r2SCAN meta-GGA run on NiPtGe2 (#11) finished: states at the Fermi level = 0.38 per eV per atom
r2SCAN meta-GGA run on HfPt5As (#123) finished: field gradient Vzz (Hf) = -2.31 ×10²¹ V/m², field gradient's asymmetry (Hf) = 0.00, quadrupole coupling size (Hf) = 188 MHz, highest NQR line (Hf) = 40.3 MHz, field gradient Vzz (As) = 3.87 ×10²¹ V/m², field gradient's asymmetry (As) = 0.00
r2SCAN meta-GGA run on CaMg2AsN (P4/mmm) finished: mean Bader charge (Ca) = 1.39 e, mean Bader charge (Mg) = 1.64 e, mean Bader charge (As) = -2.26 e, mean Bader charge (N) = -2.41 e
r2SCAN + spin-orbit coupling run on KNaHgTe2 (#119) finished: valence spin splitting = 5 meV, valence spin splitting coefficient α = 0.17 eV Å, conduction spin splitting = 10 meV, conduction spin splitting coefficient α = 0.38 eV Å
r2SCAN + spin-orbit coupling run on CsNaSe (#129) finished: valence spin splitting = 0.00 meV, valence spin splitting coefficient α = 0.00 eV Å, conduction spin splitting = 0.00 meV, conduction spin splitting coefficient α = 0.00 eV Å
r2SCAN + spin-orbit coupling run on Li2RaMnV2O8 (#147) finished: magnetic anisotropy constant = 0.041 MJ/m³, magnetic anisotropy energy = 0.045 meV per magnetic atom
r2SCAN meta-GGA run on SrLaCuAlO5 (#57) (remark: elastically unstable) finished: elastic constant (C44) = 73.4 GPa, elastic constant (C55) = -12.7 GPa, elastic constant (C66) = 62.8 GPa
r2SCAN+U run on Ba3Fe2WO9 (#186) finished: energy above hull = 0.0 meV/atom, density = 6.90 g/cm³
r2SCAN+U run on NaBaUCl6 (#163) finished: nearest neighbours (U–Cl) = 2.78 Å, nearest neighbours (Na–Cl) = 2.80 Å, nearest neighbours (Ba–Cl) = 3.09 Å
r2SCAN+U shifted to the HSE06 gap run on Yb2Co(SO4)2(TeO3)2 (P-1) finished: refractive index at 589 nm (at 25° from c) = 1.70, refractive index at 589 nm (at 46° from b) = 1.78, refractive index at 589 nm (nearly perpendicular to the bc plane) = 1.79
r2SCAN+rVV10 run on dipotassium hexachlororuthenate (#12), Mössbauer hyperfine parameters of 99Ru finished: isomer shift against Ru metal (Ru) = -0.37 mm/s, quadrupole coupling (Ru) = 1.53 mm/s, field gradient Vzz (Ru) = 19.7 ×10²¹ V/m², field gradient's asymmetry (Ru) = 0.11
r2SCAN+rVV10 run on CsRbNaBi (#186) finished: volume = 44.7 Å³ per atom